Simulation summary

Calculations on cyclo[CH2CH2CH2CH2CHCH]/TiSi(210) (Si termination, b < c < a) with optB88-vdW//rev-vdW-DF2 (remark: the same calculation in rev-vdW-DF2 missed its lab check on binding energies) yield a harmonic free energy of adsorption at 10 Pa and 200 °C of 0.32 eV, a harmonic free energy of adsorption at 10 Pa and 300 °C of 0.56 eV and a harmonic free energy of adsorption at 10 Pa and 400 °C of 0.80 eV.

Calculations on gaseous NiF⁻ (triplet, anion of: nickel monofluoride) with ωB97X-D3(BJ) (remark: a ground state's spin is unsure) yield a net Hirshfeld charge on the Ni atom of -0.53 e, a net Hirshfeld charge on the F atom of -0.47 e, a Hirshfeld spin population on the Ni atom of 1.92 and a Hirshfeld spin population on the F atom of 0.08.

With r2SCAN, we obtain for a free-standing 0.68 nm thick (110) film of WSi2 in I4/mmm (3 atomic layers) (remark: this method missed its lab check on elements' work functions) a WF of 4.30 eV.

With DD-RSH-CAM, we obtain for Mo_{Li} in LiNbO3-type LiTaO3 (remark: less sure for a partly filled d or f shell) a (+1/−1) transition level above the valence band of 5.52 eV and a (+1/−1) transition level below the conduction band of 1.11 eV.

Calculations on dimethylaminosilane (DMAS) adsorbed on a bare Ti(0001) slab (coverage 0.84 per nm², reacted: split into SiC2H6N (on Ti) and 3 × H (on Ti), 3 Si-H bonds opened) with vdW-DF2 (remark: the same calculation in r2SCAN+rVV10 missed its lab check) yield a reactive adsorption energy from the gas (negative if exothermic) of -3.90 eV.

With r2SCAN, we obtain for a Zn atom (bonded to 4 O; 2.89 Å from the defect) at interstitial H (charge +1; as a hydroxyl; nearest metals Zn at 2.5 Å, Zn at 2.6 Å, In at 2.8 Å, Zn at 2.9 Å and Zn at 3.0 Å) in In-Ga-Zn oxide (amorphous, 2:1:2 metal atomic ratio) (remark: not checked against measurements; a learned potential made the glass; without the cell's charged background, about 0.2 eV higher per unit of positive charge; with the core hole its sign may differ) an initial-state chemical shift of the Zn 1s binding energy from its mean in the defect-free film of 0.07 eV and an initial-state contribution to the Zn 1s binding energy shift, referenced to the same atom with no defect present of 0.07 eV.

Calculations on CH2C(O)CHC(C)O(ads) → CC(O)CHCO(ads) + CH2(ads) on Co(0001) with RPBE//rev-vdW-DF2 (remark: not checked against measurements) yield a reaction energy for separately adsorbed reactants and products of 0.57 eV.

With r2SCAN-D4//ωB97X-D3(BJ), we obtain for the removal of one iodine atom from an isolated SiHBrI2 molecule to leave SiHBrI (remark: not checked against measurements) a bond dissociation energy at 0 K of 2.89 eV.

Calculations on a N_{O}-H_{i} pair in α-quartz SiO2 (charge +1, spin 1/2, about C1 symmetry, nucleus: N with 1 H at 1.03 Å and 2 Si at 1.80 to 1.81 Å, part of the defect and with the most spin) with PBEsol on HSE06 geometries yield an isotropic hyperfine parameter A_iso of ¹⁴N of 18.9 MHz, a dipolar hyperfine coupling T of ¹⁴N (A∥ = A_iso + 2T) of 34.0 MHz, a ¹⁴N nuclear quadrupole coupling constant of 2.71 MHz and a net spin within the atom's Voronoi cell of 0.663 electrons.

With optB88-vdW//rev-vdW-DF2, we obtain for the reaction SiCH3* + H* → CH4* + Si* on Co/Si-terminated CoSi(100) (remark: not checked against measurements) a reaction energy for separately adsorbed reactants and products of -0.02 eV.

Calculations on a neutral Rh atom interacting with a neutral Xe atom in vacuum (state: lowest found, energy reference: free atoms) with scalar-relativistic MP2 (remark: not checked against measurements) yield a two-body interaction energy at 0.35 Å separation of 9062.5 eV, a two-body interaction energy at 0.4 Å separation of 6274.5 eV, a two-body interaction energy at 0.45 Å separation of 4544.5 eV, a two-body interaction energy at 0.5 Å separation of 3378.4 eV, a two-body interaction energy at 0.6 Å separation of 1922.3 eV and a two-body interaction energy at 0.7 Å separation of 1110.7 eV.

With LDA, we obtain for lanthanum-doped HfO2 in the polar Pca2_1 phase, La on 12.5% of cation sites with compensating V_O on 3.12% of O sites (0 GPa, one Hf28La4O62 quasirandom supercell, spatially uniform +P to −P switching, cross-plane oxygen motion through Pbcm) (remark: not checked against measurements; includes an atom's hop to another site) a ferroelectric switching barrier of 185.1 meV per formula unit, an energy difference between the reversed and initial states at fixed dopant positions of 54.2 meV per formula unit and a Ps = ΔP/2 along the c axis of 75.0 μC/cm².

Calculations on the breaking of the Si-Si bond by OH⁻ in aqueous solution (silicon below its native oxide modeled as the cluster Si(OSiH3)2(SiH3)-SiH3) (3 extra explicit H2O, [etchant] = 1 M, associative pathway) with PBE0-D3(BJ)/SMD//B3LYP-D4 (remark: this method missed its lab check; in ωB97M-V/SMD it lies below a neighboring minimum, so is no barrier from that side) yield an activation free energy ΔG‡ from the isolated reactants to TS1 at 25 °C (H transfer with formation of the Si-O bond) of 40.1 kJ/mol.

Calculations on CH3CH2I on Rh(111) with rev-vdW-DF2 (remark: this method missed its lab check on binding energies) yield a harmonic free energy of adsorption at 10 Pa and 200 °C of -0.12 eV, a harmonic free energy of adsorption at 10 Pa and 300 °C of 0.12 eV and a harmonic free energy of adsorption at 10 Pa and 400 °C of 0.36 eV.

Calculations on the reaction CH2CC* → CHCC* + H* on Ni(111) with harmonic transition-state theory on r2SCAN+rVV10//rev-vdW-DF2 (remark: the same calculation in rev-vdW-DF2 missed its lab check on barriers) yield a 200 °C forward rate constant, log10(k/s⁻¹) of 3.9, a 300 °C forward rate constant, log10(k/s⁻¹) of 5.5, a 400 °C forward rate constant, log10(k/s⁻¹) of 6.6 and a lg(k_rev/s⁻¹) at 300 °C, site-normalised, unit coverages of 6.9.

Calculations on V_{O} in HfZrO4 in Pc (polar orthorhombic phase, Hf and Zr in alternate (001) planes, charge -1, spin 1/2, on the O site with 2 Hf and 2 Zr at a mean 2.19 Å, about C1 symmetry, nucleus: Zr with 6 O at 2.10 to 2.42 Å, with the most spin) with r2SCAN on HSE06 geometries (remark: hardly checked against measurements for such a metal; the orbital term is left out, and may be large; the isotropic part lacks core polarization; in a test radical the isotropic part was over 25% off the all-electron value) yield an anisotropic component (A∥ − A_iso)/2 of the ⁹¹Zr hyperfine tensor of 6.64 MHz.

With rev-vdW-DF2//r2SCAN+rVV10, we obtain for the reaction N2H4(g) → N2H3* + H* (dissociative adsorption; N2H3 goes to the Ga adatom and H to the N rest atom) at an adatom and the nearest rest atom (bare Ga and bare N) on clean GaN(000-1)-2×2 with Ga adatoms (1.05 nm² cell) (remark: not checked against measurements) an E_ads before reaction (negative = bound) of -1.62 eV and an E(product) − E(separated reactants) of -2.60 eV.

With HSE06, we obtain for a Si atom (bonded to 3 O at 1.61 to 1.63 Å and 1 Si at 2.32 Å; 0.5 Å into the Si from the interface) in a stack of SiO2/Si(001) under 1.5% biaxial compressive strain (remark: one small model of the interface) a ground-state Si partial charge from intrinsic atomic orbitals of 1.45 e.

Calculations on the etch step (*Si)(*SiF)2SiF + F(g) → (*SiF)2SiF2 + *Si• (F• breaking the Si-Si back bond) on Si(110) with one F bonded to every outermost Si atom (A = 1.25 nm² per surface cell) with r2SCAN+rVV10 yield a zero-point vibrational energy correction to the reaction energy, separated reactants to product of 0.06 eV.

Calculations on gaseous La(tBu)3 with PBE0-D3(BJ) yield a R(La-C), central atom-ligand of 2.463 Å, an IAO partial charge of the central La atom of 0.97 e and a QTAIM charge on the central La of 1.76 e.

With binary-encounter-Bethe (BEB) theory on Hartree-Fock orbitals with an ωB97M-V threshold, we obtain for gaseous TaF5(NH3) (name: amminepentafluorotantalum) (remark: not checked against measurements; Hartree-Fock's electronic state may differ from DFT's) a total cross section for ionization by electron impact at 200 eV of 9.54 Å², a total cross section for ionization by electron impact at 500 eV of 6.37 Å² and a total cross section for ionization by electron impact at 1000 eV of 4.07 Å².

Calculations on the gas-phase dissociation CrCp2⁺ → CrCp + Cp⁺ with ωB97M-V//ωB97X-D3(BJ) (remark: not checked against measurements) yield a dissociation energy at 0 K of 6.71 eV.

Calculations on gaseous SnCl(OMe) (name: chloro(methoxo)tin) with binary-encounter-Bethe (BEB) theory on Hartree-Fock orbitals with an ωB97M-V threshold (remark: not checked against measurements) yield a peak value of the total electron ionisation cross-section Q_ion of 11.2 Å² and an electron energy at the ionization cross section maximum of 70 eV.

Calculations on gaseous CF2CFCF2 (name: pentafluoroallyl radical) with ωB97X-D3(BJ) yield a shortest bond distance r(C–F) of 1.316 Å, a max. C-F bond distance of 1.342 Å and a length of the C-C bond of 1.379 Å.